Calculated properties

When MoTiS4 in #187 is calculated with PBE+D3(BJ), the lattice parameter a is 3.220 Å and the c-axis length is 11.86 Å.
We ran MEAM (force field) on a (11-20)-oriented PdFe surface in #187 (film thickness 6.8 Å) and found that its γ_surf is 2.0 J m-2.
When a (0 1 0)-oriented Al2Ga2P3As surface in #8 (film thickness 9.8 Å) is calculated with DFT-LDA (remark: doubtful: it includes the strain energy of another functional's geometry), the γ_surf is 1.0 J m-2.
We ran GGA-PBEsol on a (100) thin film of BiAs (thickness t ≈ 11 Å) and found that its lattice parameter a is 4.170 Å, its lattice parameter b is 7.270 Å, its average distance from each atom to its closest neighbor is 2.705 Å and its separation of the outermost nuclei along the surface normal is 8.935 Å.
When AlGaIn2N4 in #156 is calculated with GGA-PBE, the average volume per atom is 14 A^3/atom.
When the Zn_Cu defect in CuBaP in #194 (x_Zn = 12.5%) is calculated with GGA-PBE, the lattice parameter a is 4.209 Å, the c-axis length is 9.390 Å, the mean dopant-site bond length (CN = 3) is 2.462 Å and the per-atom volume change ΔV/V_0 is 0.652 %.
When the neutral Vac_Ni defect in NiTiSi2 in #123 (32-atom simulation cell) is calculated with r²SCAN, the D(E) averaged from about 0.4 eV below to about 0.4 eV above E_F is 0.436 states/eV per atom.
We ran DFT-LDA on a two-dimensional crystal of WSTe in #160 (2 layers thick) (remark: doubtful) and found that its E_vac − E_F is 5.9 eV.